monoclinic NbTa₈W₂ (space group C2/m, No. 12) by r2SCAN meta-GGA → Ta 5d projected DOS at the Fermi level (states/eV per Ta atom) 0.87, Nb 4d projected DOS at the Fermi level (states/eV per Nb atom) 1.10, W 5d projected DOS at the Fermi level (states/eV per W atom) 0.63
Tc2O5 (space group C2/c) by r2SCAN meta-GGA → worst-axis ρ_0λ 51.2 ×10⁻¹⁶ Ω m²
tetragonal B₂Co₅NbSc₂ (space group P4/mbm, No. 127) by r2SCAN meta-GGA → electronic density of states at the Fermi level N(E_F) 0.33 per eV per atom
tetragonal CuP₃Pd₄Y₂ (space group P-4m2, No. 115) by r2SCAN meta-GGA → interband contribution to ε_2 at 3 eV 11, interband contribution to ε_2 at 5 eV 6.3
triclinic ordered Hg₁.₇₅Cd₀.₂₅H₃ (space group P-1, No. 2) by r2SCAN meta-GGA → Hg 5d projected DOS at the Fermi level (states/eV per Hg atom) 0.001, Cd 4d projected DOS at the Fermi level (states/eV per Cd atom) 0.00, H 1s projected DOS at the Fermi level (states/eV per H atom) 0.003
LaFe2B6 (space group Immm) by r2SCAN meta-GGA → V/N 9.4 Å3/atom
orthorhombic B₄ReTh (space group Cmmm, No. 65) by r2SCAN meta-GGA → thorium electric field gradient (V_zz) 17.1 ×10²¹ V/m², Th quadrupolar asymmetry parameter η_Q 0.56, unsigned quadrupole coupling constant (QCC) of Th 1288 MHz, position of the highest-frequency peak in the thorium NQR spectrum 366 MHz, rhenium electric field gradient (V_zz) -2.80 ×10²¹ V/m², Re quadrupolar asymmetry parameter η_Q 0.89
Sr2La3PaN6 (space group C2/m) by r2SCAN meta-GGA → theoretical smallest direct gap including spin–orbit coupling (SOC) 0.82 eV
Ta4MoCr (space group P4/mmm) by r2SCAN meta-GGA → total magnetic moment per atom 0.00 Bohr magnetons per atom
rhombohedral platinum (space group R-3m, No. 166) by r2SCAN meta-GGA → interband contribution to ε_2 at 0.5 eV 146, interband contribution to ε_2 at 0.75 eV 79, interband contribution to ε_2 at 1 eV 51, interband contribution to ε_2 at 1.25 eV 35, interband contribution to ε_2 at 1.5 eV 27, interband contribution to ε_2 at 2 eV 19
orthorhombic CrF₅Rb₂ (space group Pnma, No. 62) by r2SCAN+U → dE_g/dP 18.5 meV/GPa, theoretical hydrostatic deformation potential of the gap (dE_g/dlnV) -0.70 eV, theoretical a_V (lowest direct gap) -0.70 eV, logarithmic derivative of the magnetic moment with respect to volume 0.03, bulk modulus −V(∂P/∂V) 38.0 GPa
Cu5PS4Cl2 (space group Amm2) by HSE06 hybrid DFT → theoretical energy band gap 2.61 eV